Computed values

- (11$\bar{2}$0) rhombohedral MgCd$_{3}$STe$_{3}$ surface (R3m), 4.5 Å film: r2SCAN electron affinity 3.28 eV
- (11$\bar{2}$0) rhombohedral SnGe$_{3}$Se$_{3}$Te surface (R3m), 8.1 Å film: r2SCAN electron affinity 4.03 eV
- (11$\bar{2}$0) trigonal SrPb$_{2}$Te$_{3}$ surface (P$\bar{3}$m1), 9.2 Å film: HSE06 electron affinity 2.93 eV
- (001) tetragonal MgCuP surface (P4/nmm), 18.3 Å film: LAK electron affinity 2.40 eV
- Pb4SnSe2Te3 (I4mm), (100) surface, 6.7 Å film: r2SCAN electron affinity 4.03 eV
- InSbSe$_{3}$, titanium incorporated on the indium sublattice (Ti$_{In}$) in a sheet, 1 in 4: HSE06 (remark: doubtful) electron affinity 4.81 eV
- InGaN$_{2}$, (100)-oriented film, about 8 Å thick ({11-20} on the underlying hexagonal axes), with Sc for the outermost In: HSE06 electron affinity 2.72 eV
- (100) orthorhombic MgZnO$_{2}$ surface (Pmma), 14.8 Å film: HSE12 electron affinity 1.86 eV
- (010) orthorhombic MgHgZnS$_{3}$ surface (Imm2), 4.0 Å film: SG4 electron affinity 3.72 eV
- (11$\bar{2}$0) trigonal AlBNP surface (P3m1), 7.9 Å film: HSE06 electron affinity 3.04 eV
- CsTlZn2Sb2 (P-3m1), (11-20) surface, 4.5 Å film: vdW-DF3-opt1 electron affinity 2.80 eV
- Pb2SnS3 (Imm2), (100) surface, 8.3 Å film: PBEsol electron affinity 3.62 eV
- SnHg3Se4 (I-42m), (100) surface, 15.7 Å film: r2SCAN electron affinity 4.40 eV
- (100) monoclinic Sr$_{2}$ZnNAs surface (P2$_{1}$/m), 6.5 Å film: HSE06 electron affinity 1.61 eV
- monoclinic MgV$_{2}$O$_{2}$F$_{8}$ (C2/m), 2D sheet, 2 layers: r2SCAN+rVV10 electron affinity 6.41 eV
- Pb$_{3}$S$_{2}$Br$_{2}$, (001)-oriented film, about 8 Å thick (on the ordered crystal's own axes): MS-B86bl electron affinity 3.43 eV